amorphous InGaZnO4 (cooled at 270 K/ps), Zn atom (bonded to 4 O; 3.54 Å from the defect) at an O vacancy holding two H (charge 0; as two H on metals; the missing O was bonded to 1 In, 1 Ga and 2 Zn; nearest metals Ga at 1.8 Å, Zn at 2.0 Å, In at 2.2 Å, Zn at 2.3 Å and In at 3.6 Å) by HSE06 on r2SCAN geometries (remark: such values missed their lab check; a learned potential made the glass) → ⁶⁷Zn quadrupolar coupling constant C_Q 24.9 MHz